Computed values

Crystal & Space group & Method & Result \\
\hline
C$_4$H$_7$BrINS$_2$ & Cc, no. 9 & r2SCAN+rVV10 & nearest neighbours (C–H) 1.09 Å; nearest neighbours (C–N) 1.32 Å; nearest neighbours (C–S) 1.70 Å; nearest neighbours (S–I) 2.59 Å; nearest neighbours (I–Br) 2.77 Å \\
Ti$_6$In$_2$P (titanium indium phosphide) & P$\bar{6}$2m, no. 189 & r²SCAN & nearest neighbours (Ti–P) 2.46 Å; nearest neighbours (Ti–In) 2.85 Å \\
Ce$_2$PrSmN$_4$ (cerium praseodymium samarium nitride) & P2/m, no. 10 & r²SCAN & nearest neighbours (Ce–N) 2.49 Å; nearest neighbours (Sm–N) 2.56 Å; nearest neighbours (Pr–N) 2.60 Å \\
N2H7I & Pbcn & r2SCAN+rVV10 & nearest neighbours (N–H) 1.02 Å; nearest neighbours (H–I) 2.72 Å \\